GW (G0W0 from PBEsol) predicts that orthorhombic ordered In0.5Ga0.5Sb (110) (Pmc21) (3.9 Å thin film) has a calculated E_g^dir of 2.455 eV. Experiment gives bulk In0.5Ga0.5Sb (alloy, F-43m) a band gap of 0.43 eV.
EV93 gives the (010) surface of MgSbSe2I (C2/m) (4.0 Å film) a calculated E_g^dir of 2.269 eV.